When TlTeS in P1 (+2.25% biaxial strain in the (001) plane) is calculated with DFT (r2SCAN), the unit cell dimension a is 4.696 Å, the cell parameter along the b axis is 7.025 Å, the c is 6.908 Å, the calculated density is 6.176 g/cm³, the average nearest-neighbor distance is 2.676 Å and the minimum first-shell distance around Te is 2.384 Å.